With DFT-LDA, we obtain for SnSi3 in P-4m2 (+1.5% uniaxial strain along [100]) an energy relative to the unstrained cell of 1.940 meV/atom and a uniaxial stress, positive in tension of 1.798 GPa.
With r²SCAN+SOC, we obtain for tetragonal Rb3TlCl4 in #139 (+1.5% equibiaxial strain in (100)) an energy relative to the unstrained cell of 2.166 meV/atom and a mean in-plane stress, positive in tension of 0.627 GPa.
Calculations on orthorhombic YScIn2N4 in #25 (-3% strain along [001], no Poisson relaxation) with PET-OMat-S+D3(BJ) (machine-learned potential) yield an energy relative to the unstrained cell of 12.31 meV/atom and a uniaxial stress, positive in tension of -10.60 GPa.
Calculations on baddeleyite-type TiO2 in P21/c (+4.5% shear strain between [100] and [010]) with r²SCAN+D3(BJ) yield an energy relative to the unstrained cell of 8.069 meV/atom and a shear stress of 5.955 GPa.